substitutional Co on the Al site at the Σ5(210)[001] symmetric tilt grain boundary of CsCl-type NiAl, 5.45 solute atoms per nm²; LDA; magnetic moment of the Co solute 1.21 μB